Q: What does DFT-r2SCAN give for MoFe7As16 in P2/m?
A: The shear modulus is 96 GPa and the elastic modulus (E) is 225 GPa.

Task: estimate the DFT-r2SCAN result for LiCuO2 in C2/m.
Answer: shear modulus 49 GPa and elastic modulus (E) 124 GPa

Q: What does DFT-r2SCAN give for LaHf2NbC2N2 in R-3m?
A: The shear modulus is 157 GPa and the elastic modulus (E) is 385 GPa.

Task: estimate the r2SCAN+rVV10 result for Sc2TeSe in R3m.
Answer: shear modulus 49 GPa and elastic modulus (E) 122 GPa

Task: estimate the DFT-r2SCAN result for Cs2Ga2O(BO3)2 in C2221.
Answer: shear modulus 11 GPa and elastic modulus (E) 31 GPa

Task: estimate the DFT-r2SCAN result for Ba3Y2O6 in I4/mmm.
Answer: shear modulus 37 GPa and elastic modulus (E) 99 GPa

Task: estimate the DFT-r2SCAN result for Pb12Ti11TcO35Cl in P4mm.
Answer: shear modulus 40 GPa and elastic modulus (E) 101 GPa

In the lab, Al (fcc, Fm-3m) shows a shear modulus of 25 GPa (298 K) and a Young's modulus of 72 GPa (298 K).
Task: estimate the DFT-r2SCAN result for Al in I-43m.
Answer: shear modulus 23 GPa and elastic modulus (E) 62 GPa

Q: What does r2SCAN+rVV10 give for K3O in P63/mcm?
A: The shear modulus is 2 GPa and the elastic modulus (E) is 5 GPa.

Q: What does DFT-r2SCAN give for BaLu2S4 in Pnma?
A: The shear modulus is 39 GPa and the elastic modulus (E) is 98 GPa.

Q: What does r2SCAN+rVV10 give for Ga3AsS3 in Cc?
A: The shear modulus is 30 GPa and the elastic modulus (E) is 73 GPa.

Task: estimate the r2SCAN+rVV10 result for MgBeSe2 in I-42d.
Answer: shear modulus 30 GPa and elastic modulus (E) 77 GPa

Task: estimate the DFT-r2SCAN result for MgZn7O8 in Cm.
Answer: shear modulus 43 GPa and elastic modulus (E) 117 GPa

Task: estimate the r2SCAN+rVV10 result for Rb3SbTe4 in I-43m.
Answer: shear modulus 3 GPa and elastic modulus (E) 8 GPa

Task: estimate the DFT-r2SCAN result for L12 ZrRh3 in Pm-3m.
Answer: shear modulus 121 GPa and elastic modulus (E) 308 GPa

Q: What does DFT-r2SCAN give for K8Sc9Zr18O18N18 in P3m1?
A: The shear modulus is 91 GPa and the elastic modulus (E) is 226 GPa.

Task: estimate the DFT-r2SCAN result for TiHg in P4/nmm.
Answer: shear modulus 19 GPa and elastic modulus (E) 53 GPa

Task: estimate the DFT-PBEsol result for BaThCuZnSi2 in P3m1.
Answer: shear modulus 43 GPa and elastic modulus (E) 108 GPa

Q: What does r2SCAN+rVV10 give for BiMg7AlTe7 in R3m?
A: The shear modulus is 14 GPa and the elastic modulus (E) is 37 GPa.

Task: estimate the r2SCAN+rVV10 result for Ba7B30 in P4/mmm.
Answer: shear modulus 67 GPa and elastic modulus (E) 156 GPa

Task: estimate the r2SCAN+rVV10 result for TlSc3(BO3)4 in R32.
Answer: shear modulus 62 GPa and elastic modulus (E) 166 GPa

Q: What does r2SCAN+U give for GaNbWO6 in Cc?
A: The shear modulus is 45 GPa and the elastic modulus (E) is 115 GPa.

Q: What does r2SCAN+U give for Ca2Ni5O12 in P-1?
A: The shear modulus is 53 GPa and the elastic modulus (E) is 139 GPa.

Task: estimate the DFT-r2SCAN result for RbNbB2O6 in Pna21.
Answer: shear modulus 25 GPa and elastic modulus (E) 61 GPa

Q: What does r2SCAN+rVV10 give for Pt2ZnAl in P21?
A: The shear modulus is 51 GPa and the elastic modulus (E) is 142 GPa.

Task: estimate the DFT-r2SCAN result for TaCoB2 in Pnma.
Answer: shear modulus 194 GPa and elastic modulus (E) 483 GPa

Q: What does DFT-r2SCAN give for CuMnS2 in C2/m?
A: The shear modulus is 20 GPa and the elastic modulus (E) is 55 GPa.

Q: What does DFT-PBEsol give for Ni5AuB4 in C2/m?
A: The shear modulus is 84 GPa and the elastic modulus (E) is 228 GPa.

Q: What does DFT-r2SCAN give for LiTa3Os4 in I4/mmm?
A: The shear modulus is 145 GPa and the elastic modulus (E) is 370 GPa.

Task: estimate the r2SCAN+rVV10 result for SO3 in P21/c.
Answer: shear modulus 11 GPa and elastic modulus (E) 28 GPa

Task: estimate the DFT-r2SCAN result for AgGaO2 in P-4m2.
Answer: shear modulus 29 GPa and elastic modulus (E) 81 GPa

Task: estimate the r2SCAN+rVV10 result for MgNi3B in Pm-3m.
Answer: shear modulus 59 GPa and elastic modulus (E) 159 GPa